Calculated properties

Formula; Space group; Case; Method; Remark; Result; experiment
MnFePtNi3(110) surface; P4mm; 5.6 Å slab; HSE06 hybrid DFT; -; net magnetization 1.7 Bohr magnetons per atom; -
CdS; Pmmn; -; HSE06 hybrid DFT; -; calculated direct band gap 2.169 eV; CdS (P63mc): band gap 2.4 eV (bulk)
cubic KNbO3; -; -; HSE06 hybrid DFT; -; bulk elastic modulus 203 GPa; KNbO3 (orthorhombic, Amm2): bulk modulus 143 GPa (300 K, isothermal, Murnaghan fit up to 12 GPa, X-ray diffraction under pressure)
Nb3GaN; Cmcm; -; HSE06 hybrid DFT; -; ΔHf -0.8 eV atom⁻¹; -
CuPt-ordered GaP0.5As0.5; -; neutral antisite gallium on the arsenic sublattice, 28-atom cell, chemical potentials of the pure elements; PET-OMat-S (machine-learned potential); -; defect formation energy 2.0 eV; -
MnZn2N3(110) surface; Cmc21; 9.4 Å slab; GGA-PBEsol; not the ground state; "electronic DOS in a window of about ±0.2 eV centered on the Fermi energy 0.348 states/eV per atom; spin polarisation of the electronic states near the Fermi level 35.03 %"; -
MgMn2F6; R-3; -; r2SCAN meta-GGA; -; net magnetization 1.1 Bohr magnetons per atom; -
Sr6Zn5Al; Cmmm; barium at the strontium position (8-fold site), 8.33% Ba doping; BEEF-vdW; -; electronic DOS in a window of about ±0.4 eV centered on the Fermi energy 0.730 states/eV per atom; -
MgPt5Ag2; I4/mmm; (100) surface, 7.9 Å film; PET-MAD-S 1.6 (machine-learned potential); -; specific surface energy 1.7 J/m^2; -
Co3Ag2; P3m1; Ni substituting for Co (site 5 of 6), 16.7% Ni; r2SCAN meta-GGA; -; "spin polarisation of the electronic states near the Fermi level -60.73 %; total spin moment ms of the cell 10.1 Bohr magnetons; maximum spin magnetic moment on a single atom 2.061 Bohr magnetons"; -
TaCoNi2; I-4m2; (100) surface, 5.4 Å film; HSE06 hybrid DFT; doubtful: it includes the strain energy of another functional's geometry; specific surface energy 3.1 J/m^2; -
Fe2GeSi; P4/mmm; -; r2SCAN meta-GGA; -; volume per atom 11 Å³/atom; -
MgHf3Pt2(010) surface; Pmc21; 8.0 Å slab; MS1; -; electron work function 3.7 eV; -
Pd6SnSb2; P-62m; (10-10) surface, 6.4 Å film; HSE06 hybrid DFT; doubtful: it includes the strain energy of another functional's geometry; specific surface energy 1.1 J/m^2; -
YAlO3; Pnma; -; OFR2; -; "calculated largest Eg near the Fermi energy 5.702 eV; calculated HOMO-LUMO energy gap ΔEHL 5.702 eV"; -
Cs2K2ZnBi2; R-3m; -; SevenNet-0 (machine-learned potential); -; ΔHf -0.3 eV atom⁻¹; -